First-principles data

formula & symmetry & case & observed & theory & remark & electron effective mass [m_e] \\
\hline
orthorhombic magnesium cadmium tin sulfide (Mg2CdSnS4) & Pmm2, No. 25 & - & - & rev-vdW-DF2 & - & 0.27 \\
monoclinic GeTi2O6 & C2, No. 5 & - & - & PBE & doubtful & 1.79 \\
proustite (Ag3AsS3) & - & -1.5% uniaxial deformation along [0001] & - & PBEsol & - & 0.45 \\
rhombohedral GeSi4 & R3m, No. 160 & under biaxial strain of -1.5% in the (0001) plane & - & GFN1-xTB (tight binding) & - & 0.34 \\
zincblende GaP & - & +4.5% shear, axes [110] and [001] & unstrained GaP (F-43m): electron mass 0.34 m_e (300 K, optical) & PBEsol+D3(BJ) & doubtful & 0.19 \\
NaLaScNbO6 & C2/m & +3% uniaxial strain along [100] & - & PBEsol & doubtful & 0.84 \\
orthorhombic strontium calcium tungsten oxide (Sr2CaWO6) & Pmmn, No. 59 & - & - & PBEsol & - & 1.23 \\
monoclinic cadmium zinc oxide (CdZn3O4) & Pm, No. 6 & under biaxial strain of -1.5% in the (001) plane & - & PBE & - & 0.08 \\
tetragonal cadmium zinc selenide (CdZnSe2) & P-4m2, No. 115 & - & - & r2SCAN+rVV10 & - & 0.10 \\
tetragonal Li2IBr & P4/mmm, No. 123 & - & - & LAK & - & 0.39 \\
tetragonal yttrium scandium indium nitride (YScInN3) & I4mm, No. 107 & under biaxial strain of -1% in the (100) plane & - & GLLB-SC & doubtful & 0.40 \\
monoclinic indium gallium aluminum phosphide (InGaAlP3) & Cm, No. 8 & at a pressure of 4 GPa & - & PBE & doubtful & 0.35 \\
monoclinic lead zirconium tin selenide (Pb2ZrSnSe6) & Cm, No. 8 & +0.75% shear, axes [100] and [010] & - & r2SCAN & - & 0.61 \\
monoclinic Ga5AlP5As & Cm, No. 8 & - & - & vdW-DF2 & doubtful & 0.26 \\
Cd2Sc2InGaO8 & C2/m & -3% biaxial strain in the (010) plane & - & TASK & - & 0.32 \\
trigonal Al2PSb & P3m1, No. 156 & -0.5% uniaxial deformation along [11-20] & - & r2SCAN & - & 0.18 \\